First-principles data

a free-standing (201) film of 8 cation layers cut from antipolar orthorhombic (Pbca) Hf0.5Zr0.5O2, indexed on a 10.0 × 5.2 × 5.1 Å cell, Hf and Zr in alternate planes, bare by r2SCAN+rVV10 (remark: not checked against measurements) => γ_surf (mean of both faces) 1.88 J m⁻², ΔE vs. bulk monoclinic (P21/c) 568.1 meV per cation, E(parent bulk) − E(monoclinic P21/c bulk) 21.6 meV per cation, absolute electrostatic potential energy difference between the vacuum regions on either side of the slab 0.01 eV
freestanding HfO2 membrane with (110) faces and 5 cation layers, derived from the tetragonal P42/nmc polymorph, Miller indices referred to a 3.6 × 3.6 × 5.2 Å cell, clean surface, symmetry-constrained by one-shot HSE06 on r2SCAN+rVV10 orbitals and geometries (remark: not checked against measurements; keeps its phase only while its symmetry is held) => γ_surf (mean of both faces) 1.95 J m⁻², ΔE vs. bulk monoclinic (P21/c) 789.6 meV per cation